{"formula": "fluorinated monoclinic ZrO2(-111) surface at a F coverage of 18.0 nm⁻²", "case": "top Zr atom (originally bonded to 6 F; already out on the surface, 6.4 Å from its lattice site) carrying 1 hfac (the surface has 1 F fewer), rebuilt surface, 1.33 nm² simulation cell", "xc": "r²SCAN+rVV10", "remark": "the surface has many rebuilt forms, and lower ones may exist; the surface is metastable, as it has a lower form", "q_Bader(Zr) [e]": 2.83, "combined Bader charge of the ligands [e]": -0.62, "outward displacement Δz of the zirconium atom [Å]": -0.42, "bond length from the Zr atom to its nearest bonded surface atom [Å]": 2.14, "number of remaining Zr–surface bonds": 4}